First-principles data

formula  system  functional  remark  Se···Se separation between the attacked centre and the departing atom [Å]  d(Se–F) between the attacked atom and the F from the molecule [Å]  d(F_molecule–H_transferred) [Å]  distance between the leaving Se and the transferred H [Å]
amorphous As2Se3  reaction Se-Se + HF → Se-F + H-Se of one molecule with one Se-Se bond, at one 2.35 Å bond picked for a low transition state, for a low product and as typical, with the attacked Se bonded to 1 Se and 1 As, and the leaving Se to 1 Se and 1 As at an angle of 101° to the bond, in the product  r2SCAN+rVV10  a learned potential made the glass; other bonds change too; the attacked bond doesn't fully break  2.44  2.29  5.04  1.49